DFT results

According to r²SCAN-D4//ωB97X-D3(BJ), dissociative electron capture by gaseous NBr2 to form atomic bromine and NBr⁻ (a loose cluster of fragments) (remark: not checked against measurements) has a 0 K thermochemical threshold energy of 0.49 eV. At the ωB97X-D3(BJ) level, the gas-phase reaction HN(CH3)2 + Si(OH)(OSiH3)3 → H2O + Si(OSiH3)3(N(CH3)2) (second reactant: a molecular model of a lone silanol; surface modeled: silica) shows an entropy change at 298 K and 1 bar from the separated reactants to the singlet activated complex of step 1 of 2 of -233.3 J/(mol K) and a zero-point correction to the barrier measured from the separated reactants for step 1 of 2 on the singlet pathway of 13.3 kJ/mol. At the r²SCAN (VASP) level, bismuth replacing arsenic at the intrinsic stacking fault on the (111) plane in indium arsenide (InAs) [F-43m] (q = 0) shows a net atomic charge of Bi from Bader analysis, site nearest the fault plane of -0.4 e, a d_min(Bi–In) at the site closest to the fault plane of 2.839 Å, an off-center displacement of Bi at the site closest to the fault plane of 0.01 Å, a bismuth Bader net charge away from the fault (bulk-like site) of -0.4 e, a d_min(Bi–In) far from the fault of 2.836 Å and a Bi off-site displacement (far from the fault plane) of 0.01 Å. At the optB88-vdW//rev-vdW-DF2 level, the dissociation step *CHCC → *CH + *C2 on the (110) facet of RhAl terminated by both Al and Rh (remark: not checked against measurements) shows a reaction energy E_rxn, non-interacting separate adsorbates of 0.21 eV. At the DFT-r2SCAN level, Ti migration by the vacancy mechanism in W2C [P-31m] (on W's site, paired with a vacancy of W) (remark: not checked against measurements; activation energies built on it missed their lab check) shows an E_m along [001] of 3.06 eV, an upper limit on the migration energy for diffusion in all three dimensions of 3.17 eV and a highest saddle-point energy for solute jumps, relative to the most stable solute–vacancy pair of 2.10 eV. According to RPBE//r²SCAN+rVV10, the reaction IiPr → C9H15N2* + H* (by C-H scission; IiPr = 1,3-diisopropylimidazol-2-ylidene) on bare Ru(0001) surface (supercell area of 1.01 nm²) (remark: not checked against measurements) has a ΔE_r for forming the adsorbed products from the non-interacting reactants, with the surface annealed of 0.00 eV. At the LAK on r²SCAN geometries level, an O atom (bonded to 4 Zn; 2.86 Å from the defect) at an O vacancy holding one H (charge +1; as H on metal; the missing O was bonded to 2 Ga and 2 Zn; nearest metals Ga at 1.8 Å, Ga at 2.3 Å, Zn at 2.3 Å, Zn at 2.5 Å and Zn at 3.2 Å) in amorphous phase of In-Ga-Zn-O with 1:3:6 cation stoichiometry (remark: such values missed their lab check; a learned potential made the glass) shows an oxygen-17 quadrupolar coupling C_Q of 2.65 MHz. According to RPBE on rescaled r²SCAN geometries, an unsupported 0.65-nm-thick nanosheet with (112) faces, made of tantalum phosphide (TaP) [I4_1md] ([11-1] transport at 300 K, 6 atomic planes, top and bottom surfaces differ, upper one terminated by Ta) (remark: not checked against measurements; functionals differ widely on its moments) has a ballistic electrical conductance per unit width with a rigid -0.2 eV shift of the Fermi level of 3.07 G₀/nm, a ballistic electrical conductance per unit width with a rigid -0.1 eV shift of the Fermi level of 3.50 G₀/nm, a ballistic electrical conductance per unit width with a rigid +0.1 eV shift of the Fermi level of 2.89 G₀/nm and a ballistic electrical conductance per unit width with a rigid +0.2 eV shift of the Fermi level of 2.79 G₀/nm. At the DFT (LDA) level, layered hexagonal phase of AlN with a boron cation fraction of 16.7%, constrained to stay flat (on a wurtzite-phase (0001) template at +1% epitaxial strain, single quasirandom Al40B8N48 supercell) (remark: not checked against measurements) shows an a of 3.032 Å and a cell length c of 4.605 Å. According to HSE06+rVV10 on r²SCAN+rVV10 geometries, single Pt atom on free-standing monolayer 1H-MoSe2 with a single Mo vacancy (remark: not checked against measurements; leaving the opening costs more) has an out-of-plane migration barrier through the layer from the landing site of 0.21 eV. At the ωB97X-D3(BJ) level, gaseous AlF(NH2)2⁻ (doublet, anion of: diamidofluoroaluminium) (remark: the ion is at best metastable) shows a R_Al–F of 1.709 Å, a distance from the aluminum centre to a ligand nitrogen atom of 1.846 Å, a F-Al-N bond angle (min.) of 108 °, a max. bond angle F-Al-N of 115 ° and a nitrogen–aluminum–nitrogen angle of 111 °. At the PBEsol + Boltzmann transport with electron-phonon scattering level, γ-TiAl [P4/mmm] (remark: the same calculation in r2SCAN missed its lab check) shows an electrical resistivity due to phonon scattering at 295 K, current along a of 16.0 uOhm cm, an electron-phonon resistivity at 295 K along [001] of 28.9 uOhm cm, an electron-phonon resistivity ρ_e-ph at 295 K (inverse of the orientationally averaged conductivity) of 18.8 uOhm cm and a phonon-limited electron mean free path at 295 K, calculated as ρλ divided by the phonon-limited resistivity of 4.52 nm. According to ωB97M-V//ωB97X-D3(BJ), gaseous VCl3(NCO) (name: trichloro(isocyanato)vanadium) (remark: not checked against measurements) has a vertical ionization energy of 9.59 eV, an adiabatic ionization energy (AIE) of 9.26 eV and an electron affinity at the fixed neutral geometry of 3.67 eV. According to B2GP-PLYP-D3(BJ)//ωB97X-D3(BJ), the electron-induced fragmentation of a free Ge(SH) molecule into a singly charged germanium cation, neutral SH and 2 outgoing electrons (remark: not checked against measurements) has a 0 K thermochemical threshold energy of 11.04 eV. According to PBEsol on r²SCAN geometries, aluminum on an indium site at an I1-type (0001) stacking fault in indium nitride (InN) [P6_3mc] (q = 0) (remark: not checked against measurements) has a segregation energy at the site closest to the fault plane (negative = bound) of 0.014 eV and a segregation energy at the lowest-energy site near the fault (negative = bound) of 0.001 eV. At the r²SCAN + Boltzmann transport with electron-phonon scattering level, Hf2Al [I4/mcm] (remark: this method missed its lab check on Hall coefficients for a constant mean free path; so anisotropic that a polycrystal's value can lie far from the mean) shows an ordinary R_H at 295 K (H ∥ a, low-field limit, negative if electron-like) of 2.08 ×10⁻¹⁰ m³/C, an ordinary part of the weak-field Hall coefficient at 295 K for H//c (R_H < 0 if electron-like) of 6.11 ×10⁻¹⁰ m³/C, a directionally averaged low-field Hall coefficient R_0 at T = 295 K of 3.42 ×10⁻¹⁰ m³/C and a phonon-limited μ_H at 295 K (from directional averages) of 7.4 cm²/Vs. According to DFT-r2SCAN, hexagonal GaN (P63mc) in which Zn substitutes for 2.08% of the Ga (dopant concentration 9.2×10²⁰ cm⁻³) (neutral dopants in a periodic supercell, lattice constants fixed at the undoped r2SCAN values, 3m site symmetry) (remark: not checked against measurements) has an avg. NN bond length at the Zn atom of 2.009 Å, a shortest Zn nearest-neighbor distance of 2.006 Å, a max. Zn NN distance of 2.010 Å, a Zn off-center displacement of 0.01 Å and a ⟨d_NN⟩ of the replaced atom in the pure host of 1.948 Å. According to DFT-r2SCAN, Nb on Hf's site in HfO2 [Pca21] has a nearest-neighbour Nb–O distance, charge state 0 of 2.04 Å, a displacement of Nb from the lattice site in charge state 0 of 0.03 Å, a nearest-neighbour Nb–O distance, charge state -1 of 2.13 Å, a displacement of Nb from the lattice site in charge state -1 of 0.04 Å, a nearest-neighbour Nb–O distance, charge state -4 of 2.13 Å and a displacement of Nb from the lattice site in charge state -4 of 0.59 Å. At the r²SCAN+rVV10 level, the reaction Al-N + H2O → Al-OH + H-N of one molecule with one Al-N bond in amorphous Al3O3N (mean over 2 typical bonds) (remark: barely checked against measurements; a learned potential made the glass; probably about 0.2 eV too low, to judge by coupled cluster on molecules; the search is unsure in glasses with a metal; many such bonds gave no path; the molecule may have easier ways to react; at some sites the attacked bond doesn't fully break; at some sites a higher saddle may lie on the way) shows an energy of the activated complex relative to the free gas and the bare glass of 1.66 eV. At the r²SCAN molecular dynamics level, a recoiling Si atom in Si [Fd-3m] (bonded to 4 Si, 144-atom cell at 0 K, kicked along [1 -0.62 0.12], 43° from pointing at a bonded neighbour, on a line that passes 1.0 Å from the Si atom 3.7 Å ahead, one trajectory after a recoil of 17.2 eV) (remark: from the last frame, without relaxing) shows a number of surviving Si vacancies of 1, a total number of atoms left in interstitial, off-lattice or antisite positions of 1, a number of same-species replacements of 1 and a final PKA displacement of 4.5 Å. According to DFT-HSE06, N_S-H_i in 2H-molybdenum disulfide (2H structure, cell fixed at measured values, net charge 0, local symmetry C_3v) has a N–H bond length at the defect of 1.016 Å. At the ωB97X-D3(BJ) level, gaseous IF6⁺ (singlet, cation of: iodine hexafluoride) shows a q_Hirshfeld(I) of 1.18 e and a Hirshfeld (stockholder) charge of each F atom of -0.03 e. At the DFT-PBEsol level, H diffusion along the Σ7 (321)[-111] symmetric tilt grain boundary in fcc Rh (remark: the same calculation in r2SCAN missed its lab check) shows a hydrogen interstitial migration energy in the [-111] direction of 0.18 eV and a hydrogen interstitial migration energy in the [1-45] direction of 0.30 eV. According to DFT-r2SCAN, S substituting for Ni at the coincidence interface of NiAl(110) with Ta-terminated WC-type TaN(0001) (solute occupying an Ni site 0.6 Å from the interface plane, one per 1.51 nm², surface cells matched 13:20, rotated by 16.1°, TaN strained 1.5% and -0.6%) (remark: not checked against measurements; an idealized interface, with no sites tried inside the TaN) has an energy of the segregated solute minus that of the solute on a substitutional site in bulk NiAl of -1.90 eV.